DFT results

DFT-r2SCAN predicts that a C–Na defect pair (C_Si–Na_i) in low quartz (SiO2) (in its lowest form at each charge) (remark: not checked against measurements) has a relaxation volume in charge state 0 of 10.2 Å3.
DFT-HSE06 predicts that Cd on Ga's site next to interstitial Ga in wurtzite GaN (P63mc) (in its lowest form at each charge) (remark: not checked against measurements) has a relaxation volume in charge state +2 with the Fermi level at the valence band maximum of 21.3 Å3, a relaxation volume in charge state +2 with the Fermi level at the conduction band minimum of 33.5 Å3, a strain derivative of the defect formation energy, dE_f/dε, for biaxial tension in the (001) plane, q = +2, EF at the VBM of -377 meV/%, a minimum ∂E_form/∂ε over orientations, uniaxial tension along [100] with lateral relaxation, charge state +2, Fermi level at Ev of -135 meV/% and a maximum strain derivative of the defect formation energy over orientations, uniaxial tension along [100], charge state +2, Fermi level at the VBM of -115 meV/%.